At the HSE06@PBE level, orthorhombic CdCaS2O8 (space group Amm2, no. 38) shows a calculated electronic band gap of 5.52 eV.